Cs₂NaMnF₆ [#225] by WC => net moment 0.40 μB/atom
Ba₂Si₃ [#44], at the lattice parameters of Ba₂Ge₃ by GGA-PBEsol => density of states within about 0.2 eV of the Fermi level 0.669 states/eV per atom